First-principles data

Crystal	Case	Method	Remark	Harmonic wavenumber (intensity-weighted mean) [cm-1]
otherwise H-passivated Si(001)-(2×1) surface	band of the antisymmetric deformation of SiH3 bonded to Ge (2 modes per cell) at the reacting site after the step SiH3CH3(g) → SiH3* + CH3* (at neighbouring atoms of two dimers in one row (bare Ge and bare Ge)), 2.4 nm² per periodic cell	DFT-PBEsol	the product may have lower forms	890